1. TiWO5 (titanium tungsten oxide) (C2/c): PBEsol+DMFT largest lasting moment of a d shell in the paramagnet 0.041 μB, largest instantaneous moment of a d shell 1.200 μB
2. Ga3AlSe3S (P3m1), external pressure of 4.5 GPa: r2SCAN+D3(BJ) median energy of the optical transitions 5.563 eV
3. MnFe2Pd2Ni7 (Pmm2), +3% biaxial strain in the (001) plane, other dimensions held: rMS-RPBEl theoretical band gap 0.00 eV
4. yttrium dicarbide (C2/m): DFT (r2SCAN) elastic Debye temperature 494.8 K
5. Bi2InS4I (C2/m): rSCAN (remark: doubtful: it includes the strain energy of another functional's geometry) formation energy -0.59 eV per atom
6. BaSbAs2 (C2/m): PET-OMAD-S (machine-learned potential) volume 28.9 Å³ per atom
7. SrAuSi2 (strontium gold silicide) (Cmcm): MS1 (remark: doubtful: it includes the strain energy of another functional's geometry) formation energy -0.41 eV per atom
8. A15 V3Co, [110] axis strained uniaxially by +1%: hybrid DFT (HSE06) (remark: doubtful: the average over energy may be far from the value at the Fermi level itself, and can even change the other way) density of states within about 0.2 eV of the Fermi level 0.342 states/eV per atom
9. Fe3Co2PdNi6 (Pmm2): MACE-MPA-0 (machine-learned potential) (remark: without LO-TO splitting) highest zone-center phonon frequency 252 cm⁻¹
10. HfNiGa intermetallic (P-62m), -3% equibiaxial strain in (0001): rev-vdW-DF2 density of states within about 0.2 eV of the Fermi level 0.497 states/eV per atom
11. CoPt6Mn5 intermetallic (Cmmm): PET-OMat-S (machine-learned potential) lowest optical phonon at the zone centre (negative if imaginary) 72.70 cm⁻¹
12. Cs3RuO4 (cesium ruthenium oxide) (I4/mmm): DFT (r2SCAN) density 5.116 g/cm³, mean distance to the nearest neighbour 2.315 Å, lattice constant a 6.838 Å, lattice constant c 7.826 Å, mean distance from the Ru site to its 4 nearest neighbours 1.839 Å
13. thallium hexafluoroantimonate (R-3): MS1 hole mass (harmonic mean over directions) 3.193 m_e, energy relative to the R-3m structure -1.22 meV/atom
14. LaYTa2O8 (lanthanum yttrium tantalum oxide) (C2): DFT (PBEsol) formation energy -3.34 eV per atom
15. Sn4SiC5 (R3m): r2SCAN+rVV10 density of states within about 0.2 eV of the Fermi level 0.178 states/eV per atom
16. Fe2Mn intermetallic (C2/m), [010] axis strained uniaxially by +1.5%: MEAM (force field) (remark: doubtful) energy relative to the unstrained cell 0.578 meV/atom, uniaxial stress, positive in tension 1.054 GPa
17. MgHg3S2Se2 (R3m), with the lattice vectors of MgCd3S2Se2: hybrid DFT (HSE06) theoretical band gap 0.48 eV
18. Ag4Hg5Al intermetallic (P4/mmm): hybrid DFT (HSE06) density of states within about 0.2 eV of the Fermi level 0.239 states/eV per atom
19. ZrMnPt2 intermetallic (Pmmm), +1% equibiaxial strain in (001): PBEsol+DMFT (remark: not the ground state) largest lasting moment of a d shell in the paramagnet 3.055 μB, largest instantaneous moment of a d shell 3.329 μB
20. cubic Laves phase lanthanum dialuminide (Fd-3m): vdW-DF volume 23.7 Å³ per atom
21. Ba5Hf4Se13 (barium hafnium selenide) (I4/mmm): DFT (r2SCAN) volume 29.2 Å³ per atom
22. PtV2S6 (C2/m), at 6 GPa: r2SCAN+D3(BJ) longest distance from V to its first shell of neighbours 2.442 Å, change in volume -9.111 %
23. fcc Rn: HSE12 theoretical band gap 6.26 eV
24. ZrOs2Sn intermetallic (Fm-3m): DFT (PBEsol) formation energy -0.22 eV per atom
25. Al2TaNbO8 (aluminum tantalum niobium oxide) (Cm), -1% equibiaxial strain in (100): DFT (r2SCAN) volume 11.6 Å³ per atom
26. VHf3S4Te4 (P3m1): r2SCAN+rVV10 volume 25.7 Å³ per atom
27. C4H10N2S4 (P21/c), shear strain of +3% between the [010] and [001] directions: r2SCAN+D4 hole mass (harmonic mean over directions) 1.340 m_e
28. Ca2Cu2ZnO2S2 (I4/mmm), +1.5% biaxial strain in the (100) plane: DFT (r2SCAN) theoretical smallest direct gap 1.538 eV
29. LaZrNbO6 (lanthanum zirconium niobium oxide) (P-31c): DFT (r2SCAN) (remark: doubtful) mean electron effective mass 2.93 electron masses
30. Cu2TiN2 (P-3m1): SevenNet-0 (machine-learned potential) formation energy -0.37 eV per atom
31. CuNiAl intermetallic (P3m1): DFT (PBEsol) density of states within about 0.2 eV of the Fermi level 0.703 states/eV per atom, shear modulus (Hill average) 61.42 GPa, Young's modulus (Hill average) 161.5 GPa, elastic constant C11 223.2 GPa, elastic constant C12 110.9 GPa, elastic constant C13 92.63 GPa
32. HfNbCoGe2 (hafnium niobium cobalt germanide) (C2/m): OFR2 density of states within about 0.2 eV of the Fermi level 0.512 states/eV per atom